polar orthorhombic HfO₂ (space group 29) with cation-site Sc at 6.25% and compensating O vacancies on 1.56% of the O sublattice ((001) thin film under +1% biaxial strain, one quasirandom Hf₃₀Sc₂O₆₃ supercell) was studied in DFT-LDA (remark: not checked against measurements), where its lattice constant a equals 5.226 Å, its lattice constant b equals 5.027 Å and its lattice constant c equals 4.976 Å.

Within r²SCAN on HSE06 geometries, interstitial Cu in monoclinic HfO2 (P21/c) (charge +2, spin 1/2, about Ci symmetry, nucleus: Cu with 4 O at 1.90 to 1.91 Å and 2 Hf at 2.55 Å, part of the defect and with the most spin) is found to have a net spin on the atom (in its Voronoi cell) of 0.568 electrons.

Within r2SCAN meta-GGA, Be_Ga in wurtzite GaN (P6₃mc, hexagonal) (overall spin moment 1 μB when the defect charge is 0, 0 μB when it is -1) (remark: one charge would lose its carrier to a band; this level is far from its measurements; such energies were too low in their lab check) is found to have a vertical emission energy if radiative (electron capture at charge 0) of 1.45 eV and a vertical photoionization energy (hole release from charge 0) of 0.92 eV.

Within harmonic transition-state theory on rev-vdW-DF2, the reaction CHCHC* → CHC* + CH* on Al-terminated γ-TiAl(110) (remark: this method missed its lab check on barriers) is found to have a log10 of the forward rate constant in s⁻¹ (200 °C) of 8.5, a log10 of the forward rate constant in s⁻¹ (300 °C) of 9.3, a log10 of the forward rate constant in s⁻¹ (400 °C) of 9.9 and a log10 of the backward rate constant in s⁻¹ (300 °C, per site at unit coverages) of 4.6.